MACE-MPA-0+D3(BJ) (machine-learned potential) predicts that orthorhombic TeSe3O8 (Ama2) (remark: doubtful: the cell and its end members may not have kept one structure) has a formation energy referenced to the P42/mbc phases of SeO2 and TeO2 of 3.430 meV atom⁻¹.
r2SCAN+D4 gives monoclinic Te5Se3O16 (Pm) (remark: doubtful: the cell and its end members may not have kept one structure) a formation energy referenced to the P42/mbc phases of SeO2 and TeO2 of -6.107 meV atom⁻¹.